According to HSE06 hybrid DFT, a Cu atom occupying a Zn lattice site (Cu_Zn) (site 2 of 2) in Ba2Zn2PAsO in Cm (1 in 8) (remark: doubtful: it includes the strain energy of another functional's geometry) has a substitution energy of 1.06 eV. At the r²SCAN+rVV10 level, a Hf atom occupying a Zn lattice site (Hf_Zn) in Cu2ZnGeTe4 in I-4 (1 in 4) (remark: doubtful) shows a net spin moment of the cell of 0.390 μB and a largest spin moment on one atom of 0.162 μB. According to r2SCAN meta-GGA, a Sb atom occupying a Hf lattice site (Sb_Hf) (15-fold site) in hafnium silicide Hf5Si3 in P6_3/mcm (1 in 20) has a lattice constant a of 7.864 Å, a lattice constant c of 5.513 Å, a mean distance from the doped site to its 15 nearest neighbours of 3.236 Å and a change in volume per atom of 0.651 %. At the r2SCAN meta-GGA level, IrNi5 in P-62m shows a net magnetic moment of 0.76 μB per atom.